Al4 Ga2 N5 P1 (space group P3m1, #156), +2.25% biaxial strain in the (11-20) plane, other dimensions held | PET-OMat-S (machine-learned potential) (remark: without LO-TO splitting) | highest zone-center phonon: 752 cm-1
SrZn2GaSi (space group I4mm), +2.4% uniaxial strain along [100], other dimensions held | MACE-MPA-0 (machine-learned potential) (remark: without LO-TO splitting) | highest zone-center phonon: 285 cm-1
ordered In0.5Ga0.5As (space group P3m1, #156) | r²SCAN (remark: without LO-TO splitting) | highest zone-center phonon: 267 cm-1
Ba1 Cu1 Ge2 Pt1 (space group I-4m2, #119) | PBEsol (remark: without LO-TO splitting) | highest zone-center phonon: 209 cm-1
Cu4 Sn1 Zr1 (space group F-43m, #216) | MACE-MPA-0 (machine-learned potential) (remark: without LO-TO splitting) | highest zone-center phonon: 265 cm-1
LaMnSbO6 (space group P312), -3% biaxial strain in the (10-10) plane | HSE06 (remark: without LO-TO splitting) | highest zone-center phonon: 732 cm-1
Ag1 O2 Pd1 (space group Pmmm, #47), +2% biaxial strain in the (001) plane | HSE06 (remark: without LO-TO splitting) | highest zone-center phonon: 561 cm-1
AgHg2Ga (space group R3m) | PBEsol (remark: without LO-TO splitting) | highest zone-center phonon: 152 cm-1
Al1 Sb1 Se3 (space group R3m, #160) | r²SCAN+D3(BJ) (remark: without LO-TO splitting) | highest zone-center phonon: 330 cm-1
Zn5S3Te2 (space group C2) | r²SCAN (remark: without LO-TO splitting) | highest zone-center phonon: 309 cm-1
AgPtPd2 (space group P4/mmm) | PET-OMAD-S (machine-learned potential) (remark: without LO-TO splitting) | highest zone-center phonon: 217 cm-1
F2 H1 Tl1 (space group R-3m, #166), -1% uniaxial strain along [0001] | r²SCAN (remark: without LO-TO splitting) | highest zone-center phonon: 1212 cm-1
Pb2Cd2S3Se (space group R-3m) | r²SCAN (remark: without LO-TO splitting) | highest zone-center phonon: 248 cm-1
Si2Ge3C (space group Imm2), +1% biaxial strain in the (001) plane, other dimensions held | HSE06 (remark: without LO-TO splitting) | highest zone-center phonon: 657 cm-1
F6 Hg1 Li1 Rb1 (space group P312, #149) | HSE06 (remark: without LO-TO splitting) | highest zone-center phonon: 466 cm-1
SrLi2SiTe4 (space group I-42m), +2.4% biaxial strain in the (001) plane | HSE06 (remark: without LO-TO splitting) | highest zone-center phonon: 359 cm-1
Ba2 Cl2 Mg1 S2 (space group I4/mmm, #139) | r²SCAN (remark: without LO-TO splitting) | highest zone-center phonon: 373 cm-1
Ag1 La2 Mg1 (space group Amm2, #38), on the lattice of Sr2AgMg | r²SCAN (remark: without LO-TO splitting) | highest zone-center phonon: 170 cm-1
S3 Sc2 (space group R-3, #148), at 1 GPa | r²SCAN (remark: without LO-TO splitting) | highest zone-center phonon: 359 cm-1
N2 Ru1 (space group Pnnm, #58) | r²SCAN (remark: without LO-TO splitting) | highest zone-center phonon: 1019 cm-1
Y4Au3Li (space group P4/mmm), +2.4% biaxial strain in the (001) plane, other dimensions held | PET-OMat-S (machine-learned potential) (remark: without LO-TO splitting) | highest zone-center phonon: 293 cm-1
Cu1 O6 Sc3 (space group P-1, #2), +3% biaxial strain in the (010) plane | PBEsol (remark: without LO-TO splitting) | highest zone-center phonon: 653 cm-1
ordered NbAs0.25P0.75 (space group C2, #5), -0.75% biaxial strain in the (001) plane | PBEsol (remark: without LO-TO splitting) | highest zone-center phonon: 414 cm-1
GaAl3N4 (space group R3m), at 4 GPa | PBEsol (remark: without LO-TO splitting) | highest zone-center phonon: 834 cm-1